Calculated properties

Compound & Case & Method & Remark & ΔE_ZPE at the TS (vs. free gas + empty glass) [eV] & Zero-point energy correction to the reaction energy (relative to the free gas and the empty glass) [eV] \\
\hline
amorphous phase of GeO₂ & reaction Ge-O + CH3OH → Ge-OCH3 + H-O of one molecule with one Ge-O bond, attack on the Ge of an GeO4 unit at one 1.75 Å bond chosen for a low saddle point, leaving O shared by 2 Ge with a bridging angle of 113° & r2SCAN+rVV10 & a learned potential made the glass; the attacked bond doesn't fully break & -0.06 & 0.04 \\